First-principles data

Calculations on a surface Mo atom (bonded to O and 10 Mo, and to C of the adsorbate; 1.1 Å below the adsorbate-free surface's top heavy atom; one of 3 alike) beside intact adsorbed C2H4 on Mo(110), with half a layer of O in threefold hollows (2×1) (coverage 0.89 per nm²) with r²SCAN+rVV10 (remark: a bond of the surface opens) yield a length of the Mo–O bond of 2.05 Å, a shortest Mo–Mo bond length of 2.58 Å, a maximum bond distance r$_{max}$(Mo–Mo) of 3.22 Å and a Mo(surface)-C(adsorbate) bond distance of 2.48 Å.